Simulation summary

F-terminated Si(100)-(2×1) (one F per dimer atom), etch step F2(g) → F (on a further Si and a further Si) + F (on a further Si), with the surface's Si-Si parted (the first reaction of F2 near the Sn-Si back bond of (*Si)SnF3; once the site has reacted with 2 F2; Sn in place of the reacting Si atom), cell area 1.18 nm² | r²SCAN+rVV10 | μ_⊥(products adsorbed) − μ_⊥(initial surface) per cell, positive toward the vacuum: -0.09 e Å